DFT results

crystal & case & method & remark & result \\
\hline
a free-standing (001) film of 6 cation layers cut from anatase (I41/amd) TiO2 & 2×2 cell, with 3 H2O taken up on each face per 57 Å² cell & r²SCAN+rVV10 & not checked against measurements & cation layer 1–2 spacing change vs. bulk (layer 1 at surface, avg. of both sides) 0.1 %; cation layer 2–3 spacing change vs. bulk (layer 1 at surface, avg. of both sides) -0.1 %; cation layer 3–4 spacing change vs. bulk (layer 1 at surface, avg. of both sides) 0.1 % \\
initially bare amorphous InGaZnO4, after replacing 3.4 O per nm² by 2 Br each & 1.16 nm² cell & r²SCAN+rVV10 & a rebuilt layer, which a real surface needn't reach; from a provisional projection; one patch of a glass that a learned potential made & initial mean ICOHP of intact Ga–O backbonds, surface Ga later bonded to 1 added Br -5.82 eV; mean ICOHP of the intact Ga–O back bonds after modification, for surface Ga bonded to 1 added Br -5.62 eV \\
dissociative electron ionisation of an isolated Ga(OAc)3 molecule into Ga(OAc)2⁺, neutral OAc and 2 outgoing electrons & - & r²SCAN-D4//ωB97X-D3(BJ) & not checked against measurements & minimum energy thermochemically required for the reaction at 0 K 10.77 eV \\
hydroxylated monoclinic ZrO2(-111) with 4.5 bridging OH nm⁻² & reaction O-H* + SiMe2(NMe2)2 → O-SiMe2(NMe2)* + HNMe2 (SiMe2(NMe2)2 = bis(dimethylamino)dimethylsilane), 1.33 nm² cell & r²SCAN+rVV10 & - & dTS(H–N) of the bond formed in the reaction 1.05 Å; dTS(Si–O) of the bond formed in the reaction 2.52 Å; O–H separation at the saddle point for the bond that breaks 1.67 Å; Si–N separation at the saddle point for the bond that breaks 1.88 Å; TS imaginary frequency (lower bound) 108 cm-1; ZPE correction to the transition-state energy, relative to the separated reactants 0.12 eV \\
bare W(110) & bis(cyclopentadienyl)dimethylhafnium adsorbed on a full inhibitor layer of acetic acid (bound by AcOH → C2H3O2* + ½ H2; 7.4 per nm²), less one molecule per cell,, 1.48 nm² cell & r²SCAN+rVV10 & not checked against measurements & energy of molecular adsorption, with negative values meaning bound -0.49 eV \\
O3 precursor or reactant on a dried a-SiO2 film surface with strained, exposed Si and 1.4 free OH/nm² & coverage 0.69 per nm², intact & r²SCAN+rVV10 & one small patch, and a learned potential made the glass; the surface is metastable, as it has a lower form & Bader charge on the adsorbate (net, positive for electron loss) -0.54 e; change in vacuum level on adsorption -0.15 eV; absolute value of the Hirshfeld magnetic moment on the adsorbate 0.57 μ_B \\
the gas-phase dissociation IrO2F2 → IrO2F + F & - & B2GP-PLYP-D3(BJ)//ωB97X-D3(BJ) & not checked against measurements; spin-contaminated & bond dissociation energy D_0 1.65 eV \\
dissociation of WOF4 into WOF3 and F in the gas phase & - & B2GP-PLYP-D3(BJ)//ωB97X-D3(BJ) & not checked against measurements & bond dissociation energy D_0 5.59 eV \\
adsorbate-free Cu (111) facet & intact adsorbed hexafluoroacetylacetone (enol), coverage 1.14 per nm² & r²SCAN on r²SCAN+rVV10 geometries & - & work function after adsorption 5.22 eV \\
[Ti(C2O4)(OH)(H2O)3]⁺ in aqueous solution & distorted octahedral, singlet, ligand bound by 2 carboxyl O; ligand, in any protonation state: oxalate & ωB97M-V/SMD//B3LYP-D4 with no outer waters & - & net atomic charge of titanium from intrinsic atomic orbitals 1.56 e; intrinsic atomic orbital charge on the oxalate ligand -1.10 e; intrinsic atomic orbital (IAO) charge of the hydroxo ligand -0.17 e; average intrinsic atomic orbital (IAO) charge per coordinated water molecule 0.24 e; IAO partial charge of the most positively charged hydrogen atom 0.460 e \\
zero-bias MIM junction of FE Hf0.5Zr0.5O2(001) (Pca2_1) with Pt(110) on both sides & 8 cation planes thick, ordered alloy, fcc Pt strained to fit the film, abrupt single-domain model, polarization counted from cubic fluorite, polarized from bottom to top, with one O moved from the film's outermost layer into the electrode at the top interface, one per 79 Å², neutral cell & r²SCAN+rVV10 & not checked against measurements; the electrode is strained by up to 5.7%; an electrode reconstructed; the defect is spread over several sites & net electrons gained by the bottom electrode's host atoms from the defect (QTAIM) 0.07; number of electrons accepted from the defect by the atoms of the top electrode itself, from Bader charge analysis 0.13; Bader charge of the moved O -0.75 e; depth of the moved O past the electrode's first metal plane 1.94 Å \\
bare Mo(110) & band of the in-plane vibration of H bonded to three Mo (the higher in wavenumber of 2 such; one mode per cell) at the reacting site before the step Cl* + H* → HCl (earlier: HCl dissociates at a bond to H), 1.1 nm² cell & r²SCAN+rVV10 & such values missed their lab check in r2SCAN+rVV10 & harm. freq. 900 cm-1; harmonic frequency ω of the deuterated analog (D for H) 637 cm-1 \\